We ran r²SCAN on Ba<sub>3</sub>GeO<sub>4</sub> (Pmn2<sub>1</sub>) and found that its upper limit of the energy barrier to polarisation reversal is 61.6 meV per atom, its polar well depth ΔE per atom (upper bound) is 61.6 meV per atom, its ideal polarisation reversal field (upper limit) is 48.8 MV/cm and its energy of the nonpolar reference structure relative to the polar phase is 61.6 meV per atom.